KTi2F7 [No. 10] was studied in r2SCAN+U and HSE06, where its electronic permittivity equals 2.35, its ionic permittivity equals 6.83, its refractive index equals 1.53, its birefringence equals 0.032, its reflectance below the gap equals 0.044 and its electronic polarisability equals 9.84 Å³ per formula unit.